Calculated properties

H2O* + O* → 2 OH* reaction on iridium (211) predosed to 9.1 O per nm², in-plane cell area 1.09 nm²; harmonic transition-state theory on rev-vdW-DF2 (remark: this method missed its lab check on clean surfaces' barriers; the layer rearranges into a higher form than its reference, and a lower one may exist; the layer has a lower arrangement that the search missed; the search may have missed a lower arrangement of the layer); log10 of the forward rate constant in s⁻¹ (200 °C, per site at unit coverages): 10.9; log10 of the forward rate constant in s⁻¹ (300 °C, per site at unit coverages): 11.2; log10 of the forward rate constant in s⁻¹ (400 °C, per site at unit coverages): 11.4; log10 of the backward rate constant in s⁻¹ (300 °C, per site at unit coverages): 12.4
surface reaction SiH4* + Br* ⟶ SiH3* + HBr* over Si-terminated Mo3Si(110) with 7.4 nm⁻² of preadsorbed Br, in-plane cell area 1.35 nm²; harmonic transition-state theory on r2SCAN+rVV10//rev-vdW-DF2 (remark: the same calculation in rev-vdW-DF2 missed its lab check on clean surfaces' barriers; the barrier may be too high, as the path starts above the reactants' lowest state; the layer rearranges into a higher form than its reference, and a lower one may exist; only an estimate, as no saddle converged); log10 of the forward rate constant in s⁻¹ (200 °C, per site at unit coverages): -25.8; log10 of the forward rate constant in s⁻¹ (300 °C, per site at unit coverages): -19.5; log10 of the forward rate constant in s⁻¹ (400 °C, per site at unit coverages): -15.0
reaction Mo(N(CH3)2)4* → Mo(CH3NCH2)(N(CH3)2)3* + H* on Si-terminated tetragonal MoSi2(112) precovered with 19.4 Mo per nm², in-plane cell area 1.65 nm²; harmonic transition-state theory on r2SCAN+rVV10//rev-vdW-DF2 (remark: the same calculation in rev-vdW-DF2 missed its lab check on clean surfaces' barriers; may be too fast, as any rise to the separated fragments isn't counted); log10 of the forward rate constant in s⁻¹ (200 °C): 11.1; log10 of the forward rate constant in s⁻¹ (300 °C): 11.5; log10 of the forward rate constant in s⁻¹ (400 °C): 11.7; log10 of the reaction probability per collision from the gas (300 °C): 0.0
the reaction Rh(EtCp)(cod)* → Rh(EtCp)* + cod* on Rh(211) precovered with 1.1 (EtCp) per nm², 1.78 nm² cell, cod: 1,5-cyclooctadiene; harmonic transition-state theory on rev-vdW-DF2 (remark: this method missed its lab check on clean surfaces' barriers; an adsorbate's ring lies on the surface, and has nearly left its metal; DFT didn't follow the whole path; may be too fast, as any rise to the separated fragments isn't counted); log10 of the forward rate constant in s⁻¹ (200 °C): 11.1; log10 of the forward rate constant in s⁻¹ (300 °C): 11.2; log10 of the forward rate constant in s⁻¹ (400 °C): 11.3
dissociation of adsorbed CHOH into HCO* and H* on Si-terminated Mo5Si3(110); harmonic transition-state theory on rev-vdW-DF2 (remark: this method missed its lab check on barriers); log10 of the forward rate constant in s⁻¹ (200 °C): 6.4; log10 of the forward rate constant in s⁻¹ (300 °C): 7.6; log10 of the forward rate constant in s⁻¹ (400 °C): 8.4; log10 of the backward rate constant in s⁻¹ (300 °C, per site at unit coverages): 0.3
dissociation of adsorbed Al(CH3)2Cl into adsorbed Al(CH3)Cl and CH3 on the Al/Ni-terminated NiAl(110) surface bearing 2.4 acetylacetonate (acac) per nm², 1.64 nm² cell, acac: acetylacetonate; harmonic transition-state theory on r2SCAN+rVV10//rev-vdW-DF2 (remark: the same calculation in rev-vdW-DF2 missed its lab check on clean surfaces' barriers; the saddle has no imaginary mode on a rigid slab; may be too fast, as any rise to the separated fragments isn't counted); log10 of the forward rate constant in s⁻¹ (200 °C): 7.0; log10 of the forward rate constant in s⁻¹ (300 °C): 7.9; log10 of the forward rate constant in s⁻¹ (400 °C): 8.6; log10 of the reaction probability per collision from the gas (300 °C, if the layer doesn't block it): -0.4
reaction AlI3* + CuCl* → AlClI3* + Cu* on Al/Cu-terminated θ-CuAl2(101); harmonic transition-state theory on r2SCAN+rVV10//rev-vdW-DF2 (remark: the same calculation in rev-vdW-DF2 missed its lab check on barriers; the path's real top is probably higher; only an estimate, as no saddle converged; further bonds break past the saddle); log10 of the forward rate constant in s⁻¹ (200 °C, per site at unit coverages): 4.9; log10 of the forward rate constant in s⁻¹ (300 °C, per site at unit coverages): 6.3; log10 of the forward rate constant in s⁻¹ (400 °C, per site at unit coverages): 7.4; log10 of the backward rate constant in s⁻¹ (300 °C, per site at unit coverages): 13.1
CH3CCH* → CH3CC* + H* on Al/Ru-terminated RuAl(110); harmonic transition-state theory on RPBE//rev-vdW-DF2; log10 of the forward rate constant in s⁻¹ (200 °C): 6.2; log10 of the forward rate constant in s⁻¹ (300 °C): 7.7; log10 of the forward rate constant in s⁻¹ (400 °C): 8.8; log10 of the backward rate constant in s⁻¹ (300 °C, per site at unit coverages): 9.2; log10 of the reaction probability per collision from the gas (300 °C): 0.0
reaction Rh(CH2CHCH2)* → Rh* + CH2CHCH2* on Al/Rh-terminated RhAl(110) precovered with 3.0 I per nm², in-plane cell area 1.01 nm²; harmonic transition-state theory on RPBE//rev-vdW-DF2 (remark: DFT didn't follow the whole path); log10 of the forward rate constant in s⁻¹ (200 °C): -0.5; log10 of the forward rate constant in s⁻¹ (300 °C): 2.0; log10 of the forward rate constant in s⁻¹ (400 °C): 3.7; log10 of the backward rate constant in s⁻¹ (300 °C, per site at unit coverages): 4.1
reaction of adsorbed Ta(CH3O)5(NH2) with adsorbed H to form adsorbed Ta(CH3O)4(NH2) and CH3OH on the N-terminated (10-11) surface of ε-TaN; harmonic transition-state theory on optB88-vdW//rev-vdW-DF2 (remark: the same calculation in rev-vdW-DF2 missed its lab check on barriers); log10 of the forward rate constant in s⁻¹ (200 °C, per site at unit coverages): -5.0; log10 of the forward rate constant in s⁻¹ (300 °C, per site at unit coverages): -1.5; log10 of the forward rate constant in s⁻¹ (400 °C, per site at unit coverages): 1.0
HfH(NH)F* → Hf(NH)F* + H* on Hf/N-terminated HfN(100); harmonic transition-state theory on rev-vdW-DF2 (remark: this method missed its lab check on barriers); log10 of the forward rate constant in s⁻¹ (200 °C): 4.0; log10 of the forward rate constant in s⁻¹ (300 °C): 5.5; log10 of the forward rate constant in s⁻¹ (400 °C): 6.6; log10 of the backward rate constant in s⁻¹ (300 °C, per site at unit coverages): 9.3
the reaction CH3CH2OH* → CH3CHOH* + H* on Mo(110) precovered with 1.1 PhMe per nm², 1.75 nm² cell; harmonic transition-state theory on r2SCAN+rVV10//rev-vdW-DF2 (remark: the same calculation in rev-vdW-DF2 missed its lab check on clean surfaces' barriers); log10 of the forward rate constant in s⁻¹ (200 °C): 6.4; log10 of the forward rate constant in s⁻¹ (300 °C): 7.4; log10 of the forward rate constant in s⁻¹ (400 °C): 8.2; log10 of the backward rate constant in s⁻¹ (300 °C, per site at unit coverages): 1.7
dissociation of adsorbed C2H4 into CH2CH* and H* on Al-terminated ZrAl3(110) (D0₂₃ structure); harmonic transition-state theory on r2SCAN+rVV10//rev-vdW-DF2 (remark: the same calculation in rev-vdW-DF2 missed its lab check on barriers); log10 of the forward rate constant in s⁻¹ (200 °C): 1.0; log10 of the forward rate constant in s⁻¹ (300 °C): 3.1; log10 of the forward rate constant in s⁻¹ (400 °C): 4.6; log10 of the backward rate constant in s⁻¹ (300 °C, per site at unit coverages): 3.8; log10 of the reaction probability per collision from the gas (300 °C): -4.4
the reaction cyclo[CH(SiCl3)CHCHCHCH]* → (Cp)* + SiCl3* on Si/Ti-terminated Ti5Si3(0001); harmonic transition-state theory on r2SCAN+rVV10//rev-vdW-DF2 (remark: the same calculation in rev-vdW-DF2 missed its lab check on barriers; run without spin, with rev-vdW-DF2's change with spin added; the program warned about an electronic state; only an estimate, as no saddle converged; further bonds break past the saddle); log10 of the forward rate constant in s⁻¹ (200 °C): 7.1; log10 of the forward rate constant in s⁻¹ (300 °C): 8.2; log10 of the forward rate constant in s⁻¹ (400 °C): 9.1; log10 of the backward rate constant in s⁻¹ (300 °C, per site at unit coverages): -14.0; log10 of the reaction probability per collision from the gas (300 °C): 0.0
adsorbed SiBr + adsorbed H → adsorbed HBr + adsorbed Si over W(110); harmonic transition-state theory on rev-vdW-DF2 (remark: this method missed its lab check on barriers; only an estimate, as no saddle converged); log10 of the forward rate constant in s⁻¹ (200 °C, per site at unit coverages): -9.5; log10 of the forward rate constant in s⁻¹ (300 °C, per site at unit coverages): -5.4; log10 of the forward rate constant in s⁻¹ (400 °C, per site at unit coverages): -2.5; log10 of the backward rate constant in s⁻¹ (300 °C, per site at unit coverages): 7.9
elementary step NH3* → NH2* + H* on RuSi(110) (CsCl structure, Ru/Si termination) precovered with 10.3 Si nm⁻², in-plane cell area 0.97 nm²; harmonic transition-state theory on optB88-vdW//rev-vdW-DF2 (remark: the same calculation in rev-vdW-DF2 missed its lab check on clean surfaces' barriers); log10 of the forward rate constant in s⁻¹ (200 °C): 8.5; log10 of the forward rate constant in s⁻¹ (300 °C): 9.2; log10 of the forward rate constant in s⁻¹ (400 °C): 9.8; log10 of the backward rate constant in s⁻¹ (300 °C, per site at unit coverages): 6.0; log10 of the reaction probability per collision from the gas (300 °C): -0.5
the reaction N2H4* → 2 NH2* on Ru(0001) precovered with 1.3 dmpd per nm², 1.59 nm² cell, dmpd: 2,4-dimethylpentadienyl; harmonic transition-state theory on RPBE//rev-vdW-DF2; log10 of the forward rate constant in s⁻¹ (200 °C): 11.2; log10 of the forward rate constant in s⁻¹ (300 °C): 11.5; log10 of the forward rate constant in s⁻¹ (400 °C): 11.8; log10 of the backward rate constant in s⁻¹ (300 °C, per site at unit coverages): -4.1
reaction SiH4* → SiH3* + H* on Si-terminated MnP-type RhSi(011) (axes b < a < c) precovered with 4.4 CH2CHCH2 per nm², in-plane cell area 1.58 nm²; harmonic transition-state theory on rev-vdW-DF2 (remark: this method missed its lab check on clean surfaces' barriers; the saddle has no imaginary mode on a rigid slab; the saddle is mainly another motion than the bond's breaking); log10 of the forward rate constant in s⁻¹ (200 °C): 2.2; log10 of the forward rate constant in s⁻¹ (300 °C): 3.6; log10 of the forward rate constant in s⁻¹ (400 °C): 4.6; log10 of the backward rate constant in s⁻¹ (300 °C, per site at unit coverages): -2.2; log10 of the reaction probability per collision from the gas (300 °C, if the layer doesn't block it): -8.5
H transfer to the surface (SiHCl3* → SiCl3* + H*) on the Si-terminated NbSi2(10-12) slab with a preadsorbed I layer of 5.2 atoms nm⁻², in-plane cell area 1.53 nm²; harmonic transition-state theory on r2SCAN+rVV10//rev-vdW-DF2 (remark: the same calculation in rev-vdW-DF2 missed its lab check on clean surfaces' barriers; the surface itself rearranges; may be too fast, as any rise to the separated fragments isn't counted); log10 of the forward rate constant in s⁻¹ (200 °C): 2.0; log10 of the forward rate constant in s⁻¹ (300 °C): 3.8; log10 of the forward rate constant in s⁻¹ (400 °C): 5.0
the reaction TaF5* → TaF4* + F* on Si-terminated TaSi2(10-12) precovered with 15.7 F per nm², 1.53 nm² cell; harmonic transition-state theory on r2SCAN+rVV10//rev-vdW-DF2 (remark: the same calculation in rev-vdW-DF2 missed its lab check on clean surfaces' barriers; the surface itself rearranges; the layer rearranges into a lower form than its reference; an adsorbed state may be short-lived; it may split as it lands; the layer has a lower arrangement that the search missed; counts from the reactant's rearranged layer; the search may have missed a lower arrangement of the layer; may include a further rebuilding of the surface; may be too fast, as any rise to the separated fragments isn't counted); log10 of the forward rate constant in s⁻¹ (200 °C): 5.5; log10 of the forward rate constant in s⁻¹ (300 °C): 6.7; log10 of the forward rate constant in s⁻¹ (400 °C): 7.5
the reaction CCHCHCO* → CCHCHC* + O* on Pt(111); harmonic transition-state theory on RPBE//rev-vdW-DF2; log10 of the forward rate constant in s⁻¹ (200 °C): -16.7; log10 of the forward rate constant in s⁻¹ (300 °C): -11.6; log10 of the forward rate constant in s⁻¹ (400 °C): -8.1; log10 of the backward rate constant in s⁻¹ (300 °C, per site at unit coverages): 1.5
the reaction Ti(N(CH3)2)2Cl2* → Ti(CH3NCH2)(N(CH3)2)Cl2* + H* on Al-terminated Al3Ti(110) precovered with 2.9 N(CH3)2 per nm², 1.4 nm² cell; harmonic transition-state theory on rev-vdW-DF2 (remark: this method missed its lab check on clean surfaces' barriers; the layer rearranges into a higher form than its reference, and a lower one may exist; the program warned about an electronic state; may be too fast, as any rise to the separated fragments isn't counted); log10 of the forward rate constant in s⁻¹ (200 °C): -0.2; log10 of the forward rate constant in s⁻¹ (300 °C): 2.1; log10 of the forward rate constant in s⁻¹ (400 °C): 3.8
surface reaction HCO* → CH* + O* over ZrSi2(021), Si-terminated, axes c < a < b; harmonic transition-state theory on optB88-vdW//rev-vdW-DF2 (remark: the same calculation in rev-vdW-DF2 missed its lab check on barriers; no saddle was found on the path); log10 of the forward rate constant in s⁻¹ (200 °C): 7.4; log10 of the forward rate constant in s⁻¹ (300 °C): 8.4; log10 of the forward rate constant in s⁻¹ (400 °C): 9.1; log10 of the backward rate constant in s⁻¹ (300 °C, per site at unit coverages): -9.4
CH2CHNH2* → CHCHNH2* + H* on Co/Si-terminated CoSi2(110); harmonic transition-state theory on r2SCAN+rVV10//rev-vdW-DF2 (remark: the same calculation in rev-vdW-DF2 missed its lab check on barriers); log10 of the forward rate constant in s⁻¹ (200 °C): 4.6; log10 of the forward rate constant in s⁻¹ (300 °C): 6.0; log10 of the forward rate constant in s⁻¹ (400 °C): 7.1; log10 of the backward rate constant in s⁻¹ (300 °C, per site at unit coverages): 4.4; log10 of the reaction probability per collision from the gas (300 °C): 0.0
CH2OH* → CH2* + OH* on the Si-terminated HfSi(210) surface (b < c < a); harmonic transition-state theory on rev-vdW-DF2 (remark: this method missed its lab check on barriers); log10 of the forward rate constant in s⁻¹ (200 °C): 10.2; log10 of the forward rate constant in s⁻¹ (300 °C): 10.8; log10 of the forward rate constant in s⁻¹ (400 °C): 11.2; log10 of the backward rate constant in s⁻¹ (300 °C, per site at unit coverages): -6.0
cyclo[CH2CH2CH2CH2CH2CH2]* → cyclo[CH2CH2CH2CH2CH2CH]* + H* on the Si/Ti-terminated C54-TiSi2(131) surface (axes a < b < c); harmonic transition-state theory on rev-vdW-DF2 (remark: this method missed its lab check on barriers); log10 of the forward rate constant in s⁻¹ (200 °C): 4.5; log10 of the forward rate constant in s⁻¹ (300 °C): 5.9; log10 of the forward rate constant in s⁻¹ (400 °C): 6.8; log10 of the backward rate constant in s⁻¹ (300 °C, per site at unit coverages): 7.7; log10 of the reaction probability per collision from the gas (300 °C): -3.2
reaction TiCl4* + Al* → TiCl3* + AlCl* on Al-terminated γ-TiAl(110) precovered with 17.5 Al per nm², in-plane cell area 1.37 nm²; harmonic transition-state theory on optB88-vdW//rev-vdW-DF2 (remark: the same calculation in rev-vdW-DF2 missed its lab check on clean surfaces' barriers; the barrier may be too low, as DFT didn't follow the whole path; DFT didn't follow the whole path; may be too fast, as any rise to the separated fragments isn't counted); log10 of the forward rate constant in s⁻¹ (200 °C, per site at unit coverages): 9.8; log10 of the forward rate constant in s⁻¹ (300 °C, per site at unit coverages): 10.4; log10 of the forward rate constant in s⁻¹ (400 °C, per site at unit coverages): 10.9
reaction AlH2(Me-amd)* → AlH(Me-amd)* + H* on Al/Cu-terminated η2-CuAl(001) (axes b < c < a), Me-amd: N,N'-dimethylacetamidinate; harmonic transition-state theory on rev-vdW-DF2 (remark: this method missed its lab check on barriers; the barrier may be too low, as DFT didn't follow the whole path); log10 of the forward rate constant in s⁻¹ (200 °C): 7.5; log10 of the forward rate constant in s⁻¹ (300 °C): 8.5; log10 of the forward rate constant in s⁻¹ (400 °C): 9.2; log10 of the backward rate constant in s⁻¹ (300 °C, per site at unit coverages): 6.3; log10 of the reaction probability per collision from the gas (300 °C): 0.0
CH2C(C)CH2(a) → CH2CC(a) + CH2(a) at the Al-terminated Ni2Al3(10-11) surface; harmonic transition-state theory on optB88-vdW//rev-vdW-DF2 (remark: the same calculation in rev-vdW-DF2 missed its lab check on barriers); log10 of the forward rate constant in s⁻¹ (200 °C): -1.4; log10 of the forward rate constant in s⁻¹ (300 °C): 1.3; log10 of the forward rate constant in s⁻¹ (400 °C): 3.2; log10 of the backward rate constant in s⁻¹ (300 °C, per site at unit coverages): 2.2
reaction Ni(CH2CHCH2)(Cp)* → Ni(CH2CHCH)(Cp)* + H* on Si-terminated NiSi2(111) precovered with 5.2 H per nm², in-plane cell area 1.15 nm²; harmonic transition-state theory on rev-vdW-DF2 (remark: this method missed its lab check on clean surfaces' barriers; may be too fast, as any rise to the separated fragments isn't counted); log10 of the forward rate constant in s⁻¹ (200 °C): 2.2; log10 of the forward rate constant in s⁻¹ (300 °C): 4.2; log10 of the forward rate constant in s⁻¹ (400 °C): 5.6; log10 of the reaction probability per collision from the gas (300 °C, if the layer doesn't block it): -1.2